Crystal & Space group & Functional & Result \\
\hline
Cu2Au7Ga2 & C2/m & r2SCAN & states at the Fermi level per eV per atom of its element (Cu 3d) 0.13; states at the Fermi level per eV per atom of its element (Au 5d) 0.10; states at the Fermi level per eV per atom of its element (Ga 4s) 0.13; states at the Fermi level per eV per atom of its element (Ga 4p) 0.44 \\
Ba2Pd5As3 & Ibam & r2SCAN & resistivity times mean free path along worst axis 50.1 ×10⁻¹⁶ Ω m² \\
C8H13NO3S & P21 & r2SCAN+rVV10 shifted to the HSE06 gap & onset of direct absorption at 1 per μm 6.85 eV; computed onset above band gap 0.32 eV; onset of direct absorption at 10 per μm 8.45 eV; direct absorption at 589 nm 0.00 per μm; efficiency of an ideal solar cell 0.5 μm thick by direct absorption 0.0 % \\
C16H12MnN8 & C2/c & r2SCAN+rVV10 shifted to the HSE06 gap & refractive index at long wavelengths 1.71; electronic permittivity 2.93; refractive index at 589 nm 1.74; birefringence at long wavelengths 0.205; birefringence at 589 nm 0.221; Abbe number 32 \\